PBE0-D3(BJ)/SMD//B3LYP-D4 with 12 explicit outer waters run on uptake of one H2O2 molecule by [RuO(HO2)(O2)(OH)(H2O)2](aq) to produce [RuO(HO2)2(O2)(H2O)](aq) with loss of 2 H2O, ligand, in any protonation state: peroxide (remark: not checked against measurements, and ωB97M-V/SMD's mean absolute error on binding constants is 1.8 log units; a ligand is largely a radical, so the oxidation state is only formal; a structure keeps a stray imaginary mode) finished: log10 of the equilibrium constant at 25 °C = 6.5
ωB97M-V/SMD//B3LYP-D4 with 12 explicit outer waters plus a DLPNO-CCSD(T) correction found without them run on conversion of [As(OH)3] to [As(H2PO4)(OH)2] in water with uptake of H3PO4 and release of H2O, ligand, in any protonation state: phosphate (remark: not checked against measurements, and ωB97M-V/SMD's mean absolute error on binding constants is 1.8 log units; a structure keeps a stray imaginary mode) finished: log10 of the equilibrium constant at 25 °C = -2.4
PBE0-D3(BJ)/SMD//B3LYP-D4 with 12 explicit outer waters run on the aqueous equilibrium [WO3(OH)]⁻ + C2H2O4 ⇌ [WO2(C2O4)(OH)(H2O)]⁻, ligand, in any protonation state: oxalate (remark: not checked against measurements, and ωB97M-V/SMD's mean absolute error on binding constants is 1.8 log units; a structure keeps a stray imaginary mode) finished: log10 of the equilibrium constant at 25 °C = 8.6
r2SCAN-D4/SMD//B3LYP-D4 with no outer waters run on aqueous equilibrium [MoO3(C2H3O2)]⁻ + C2H4O2 ⇌ [MoO3(C2H3O2)(C2H4O2)]⁻, ligand, in any protonation state: acetate (remark: not checked against measurements, and ωB97M-V/SMD's mean absolute error on binding constants is 8.1 log units) finished: log10 of the equilibrium constant at 25 °C = 0.7
LC-ωPBE-D3(BJ)/SMD//B3LYP-D4 with no outer waters and a literature proton hydration energy run on reaction of [GeCl3(OH)3]²⁻ with Cl⁻ and H⁺ in water to give [GeCl4(OH)2]²⁻ and H2O (remark: not checked against measurements, and ωB97M-V/SMD's mean absolute error on binding constants is 8.1 log units) finished: log10 of the equilibrium constant at 25 °C = 8.6
ωB97M-V/SMD//B3LYP-D4 with 12 explicit outer waters run on the aqueous equilibrium [Sn(OH)4(H2O)2] + C2H5NO2 ⇌ [Sn(C2H4NO2)(OH)3(H2O)] + 2 H2O, ligand, in any protonation state: glycinate (remark: not checked against measurements, and ωB97M-V/SMD's mean absolute error on binding constants is 1.8 log units) finished: log10 of the equilibrium constant at 25 °C = 4.0, standard Gibbs energy of reaction at 25 °C = -22.7 kJ/mol
ωB97M-V/SMD//B3LYP-D4 with 12 explicit outer waters plus a DLPNO-CCSD(T) correction found without them run on aqueous equilibrium [WO3(OH)]⁻ + C2H4O2 + H2O ⇌ [WO2(C2H3O2)(OH)2(H2O)]⁻, ligand, in any protonation state: acetate (remark: not checked against measurements, and ωB97M-V/SMD's mean absolute error on binding constants is 1.8 log units) finished: log10 of the equilibrium constant at 25 °C = 1.2
PBE0-D3(BJ)/SMD//B3LYP-D4 with no outer waters run on exchange equilibrium [Sn(HO2)(OH)5]^2- + H2O2 <=> [Sn(HO2)2(OH)4]^2- + H2O in aqueous medium, ligand, in any protonation state: peroxide (remark: not checked against measurements, and ωB97M-V/SMD's mean absolute error on binding constants is 8.1 log units) finished: log10 of the equilibrium constant at 25 °C = 2.1
PBE0-D3(BJ)/SMD//B3LYP-D4 with no outer waters run on conversion of [VOF3(H2O)2] to [VOF3(HF)(H2O)] in water with uptake of HF and release of H2O (remark: not checked against measurements, and ωB97M-V/SMD's mean absolute error on binding constants is 8.1 log units) finished: log10 of the equilibrium constant at 25 °C = -2.8
DLPNO-CCSD(T)/CBS//B3LYP-D4 plus ωB97M-V/SMD solvation with no outer waters and a literature proton hydration energy run on reaction of [PtCl(OH)5]²⁻ with Cl⁻ and H⁺ in water to give [PtCl2(OH)4]²⁻ and H2O (remark: not checked against measurements, and ωB97M-V/SMD's mean absolute error on binding constants is 8.1 log units) finished: log10 of the equilibrium constant at 25 °C = 17.0
r2SCAN-D4/SMD//B3LYP-D4 with 12 explicit outer waters run on the aqueous equilibrium [TaO(OH)4(H2O)]⁻ + Cl⁻ + H⁺ ⇌ [TaOCl(OH)3(H2O)]⁻ + H2O (remark: not checked against measurements, and ωB97M-V/SMD's mean absolute error on binding constants is 1.8 log units) finished: log10 of the equilibrium constant at 25 °C = 2.9
ωB97M-V/C-PCM//B3LYP-D4 with no outer waters run on conversion of [B(OH)3] to [BF(OH)2] in water with uptake of HF and release of H2O (remark: not checked against measurements, and ωB97M-V/SMD's mean absolute error on binding constants is 8.1 log units) finished: log10 of the equilibrium constant at 25 °C = 1.8
ωB97M-V/SMD//B3LYP-D4 with 12 explicit outer waters plus a DLPNO-CCSD(T) correction found without them run on conversion of [Ge(OH)4] to [Ge(C2H4NO2)(OH)3] in water with uptake of C2H5NO2 and release of H2O, ligand, in any protonation state: acetohydroxamate (remark: not checked against measurements, and ωB97M-V/SMD's mean absolute error on binding constants is 1.8 log units) finished: log10 of the equilibrium constant at 25 °C = 0.7
ωB97M-V/C-PCM//B3LYP-D4 with no outer waters and a literature proton hydration energy run on aqueous equilibrium [TeCl3(OH)(H2O)] + Cl⁻ + H⁺ ⇌ [TeCl4(H2O)2] (remark: not checked against measurements, and ωB97M-V/SMD's mean absolute error on binding constants is 8.1 log units) finished: log10 of the equilibrium constant at 25 °C = -6.4
DLPNO-CCSD(T)/CBS//B3LYP-D4 plus ωB97M-V/SMD solvation with no outer waters run on the aqueous equilibrium [Zr(OH)4(H2O)2] + NH2OH ⇌ [Zr(NH2O)(OH)3(H2O)2] + H2O, ligand, in any protonation state: hydroxylamine (remark: not checked against measurements, and ωB97M-V/SMD's mean absolute error on binding constants is 8.1 log units) finished: log10 of the equilibrium constant at 25 °C = 1.8
ωB97M-V/SMD//B3LYP-D4 with 12 explicit outer waters plus a DLPNO-CCSD(T) correction found without them run on exchange equilibrium [MoO3F2(H2O)]^2- + HF <=> [MoO2F3(OH)]^2- + H2O in aqueous medium (remark: not checked against measurements, and ωB97M-V/SMD's mean absolute error on binding constants is 1.8 log units) finished: log10 of the equilibrium constant at 25 °C = 0.3
LC-ωPBE-D3(BJ)/SMD//B3LYP-D4 with no outer waters run on the aqueous equilibrium [MoOF2(OH)2]⁻ + HF ⇌ [MoOF3(OH)(H2O)]⁻ (remark: not checked against measurements, and ωB97M-V/SMD's mean absolute error on binding constants is 8.1 log units) finished: log10 of the equilibrium constant at 25 °C = 5.9
LC-ωPBE-D3(BJ)/SMD//B3LYP-D4 with no outer waters run on ligand-exchange equilibrium [SiO(OH)3]⁻ + C4H6O6 ⇌ [Si(C4H4O6)(OH)3]⁻ + H2O in water, ligand, in any protonation state: L-tartrate (remark: not checked against measurements, and ωB97M-V/SMD's mean absolute error on binding constants is 8.1 log units) finished: log10 of the equilibrium constant at 25 °C = 11.5
PBE0-D3(BJ)/SMD//B3LYP-D4 with 12 explicit outer waters run on the aqueous equilibrium [Hf(C2H3O2)(OH)3(H2O)3] + C2H4O2 ⇌ [Hf(C2H3O2)2(OH)2(H2O)2] + 2 H2O, ligand, in any protonation state: acetate (remark: not checked against measurements, and ωB97M-V/SMD's mean absolute error on binding constants is 1.8 log units) finished: log10 of the equilibrium constant at 25 °C = 3.9
ωB97M-V/SMD//B3LYP-D4 with 12 explicit outer waters plus a DLPNO-CCSD(T) correction found without them run on conversion of [Sn(HO2)(OH)3(H2O)2] to [Sn(HO2)2(OH)2(H2O)2] in water with uptake of H2O2 and release of H2O, ligand, in any protonation state: peroxide (remark: not checked against measurements, and ωB97M-V/SMD's mean absolute error on binding constants is 1.8 log units) finished: log10 of the equilibrium constant at 25 °C = -1.9
PBE0-D3(BJ)/SMD//B3LYP-D4 with no outer waters and a literature proton hydration energy run on aqueous speciation reaction [NbO(OH)3(H2O)2] + Cl⁻ + H⁺ = [NbOCl(OH)2(H2O)2] + H2O (remark: not checked against measurements, and ωB97M-V/SMD's mean absolute error on binding constants is 8.1 log units) finished: log10 of the equilibrium constant at 25 °C = 10.0
PBE0-D3(BJ)/SMD//B3LYP-D4 with 12 explicit outer waters run on uptake of one C5H8O2 molecule by [Ti(OH)4(H2O)2](aq) to produce [Ti(C5H7O2)(OH)3(H2O)](aq) with loss of 2 H2O, ligand, in any protonation state: acetylacetonate (remark: not checked against measurements, and ωB97M-V/SMD's mean absolute error on binding constants is 1.8 log units) finished: log10 of the equilibrium constant at 25 °C = 10.2
PBE0-D3(BJ)/SMD//B3LYP-D4 with no outer waters run on complex formation equilibrium NH3 + [TiO(H2O)5]²⁺ ⇌ [TiO(NH3)(H2O)4]²⁺ + H2O in aqueous medium (remark: not checked against measurements, and ωB97M-V/SMD's mean absolute error on binding constants is 8.1 log units) finished: log10 of the equilibrium constant at 25 °C = 6.0
PBE0-D3(BJ)/SMD//B3LYP-D4 with 12 explicit outer waters run on reaction of [Hf(OH)2(H2O)6]²⁺ with H3PO4 in water to give [Hf(HPO4)(H2O)6]²⁺ and 2 H2O, ligand, in any protonation state: phosphate (remark: not checked against measurements, and ωB97M-V/SMD's mean absolute error on binding constants is 1.8 log units) finished: log10 of the equilibrium constant at 25 °C = 7.0